DFT results

| Crystal | Symmetry | System | Functional | Remark | Result |
|---|---|---|---|---|---|
| TiPdNiAl | F-43m | - | HISS | - | density of electronic states g(E) within roughly 0.4 eV on either side of the Fermi level 0.517 states/eV per atom |
| (10-11)-oriented CaPt6B2 surface | No. 191 | t_film = 10.8 Å | HSE06 hybrid DFT | doubtful: it includes the strain energy of another functional's geometry | surface energy σ 1.71 J/m2 |
| 3R-Lu2CCl2 | - | two-dimensional structure, 1 layer thick | r2SCAN+D3(BJ) | - | electron band mass 0.33 m_0 |
| La2InSi2 | No. 127 | neutral La-on-In antisite (La_In), supercell of 30 atoms | r2SCAN+SOC | - | density of electronic states g(E) within roughly 0.4 eV on either side of the Fermi level 0.481 states/eV per atom |
| Pd6BBi2 | No. 225 | - | PET-OMAD-S (machine-learned potential) | - | modulus of rigidity (Hill average) 20.24 GPa; Young's modulus E in the Hill approximation 57.84 GPa; elastic stiffness constant C11 158.9 GPa; elastic stiffness constant C12 124.3 GPa; elastic stiffness constant C44 22.48 GPa; Poisson's ratio νH in the Hill approximation 0.429 |
| (001)-oriented Ti2Ge surface | No. 129 | t_film = 14.2 Å | optB88-vdW | doubtful: it includes the strain energy of another functional's geometry | surface energy σ 1.65 J/m2 |
| (110)-oriented Sc3RuPd2 surface | No. 123 | t_film = 9.1 Å | AM05 | - | density of electronic states g(E) within roughly 0.2 eV on either side of the Fermi level 0.663 states/eV per atom |
| PtNiSb4 | No. 10 | - | MACE-MPA-0 (machine-learned potential) | - | modulus of rigidity (Hill average) 44.50 GPa; Young's modulus E in the Hill approximation 115.5 GPa; Poisson's ratio νH in the Hill approximation 0.298; longitudinal sound speed in the polycrystalline material 4.162 km/s; shear sound speed (polycrystalline) 2.232 km/s; Debye temperature derived from elastic moduli 261.1 K |
| PdTe2 | Pnma | neutral C interstitial, 24-atom cell | DFT (PBEsol) | - | density of electronic states g(E) within roughly 0.4 eV on either side of the Fermi level 0.440 states/eV per atom |
| (101)-oriented Hf4FeSi surface | No. 124 | t_film = 8.2 Å | HSE12s | - | calculated E_gap 0.00 eV |
| (10-10)-oriented W5Mo3 surface | No. 155 | t_film = 10.2 Å | HISS | - | calculated E_gap 0.00 eV |
| (001)-oriented Rb2SrSnTe4 surface | No. 121 | t_film = 11.9 Å | PBEsol+D3(BJ) | doubtful: it includes the strain energy of another functional's geometry | surface energy σ 0.69 J/m2 |
| (10-10)-oriented Hf2NiAsP surface | No. 194 | t_film = 6.5 Å | r2SCAN meta-GGA | - | density of electronic states g(E) within roughly 0.2 eV on either side of the Fermi level 0.296 states/eV per atom |
| (100)-oriented Cd2HgSSe2 surface | No. 119 | t_film = 4.3 Å | HSE06 hybrid DFT | - | EA 3.62 eV |
| Ba4SrTe5 | No. 166 | As atom occupying a Te lattice site (As_Te) (site 2 of 3), sublattice concentration 1/20 | mBEEF | - | M_tot per cell 1 Bohr magnetons; largest atomic spin magnetic moment 0.336 Bohr magnetons |
| SbAlTe3 | No. 2 | Hf atom occupying a Sb lattice site (Hf_Sb), sublattice concentration 1/6 | r2SCAN meta-GGA | - | lattice parameter a 4.110 angstrom; b-axis length 8.180 angstrom; cell length c 10.89 angstrom; average nearest-neighbor distance at the 6-coordinate dopant site 2.919 angstrom; change in average atomic volume -1.083 % |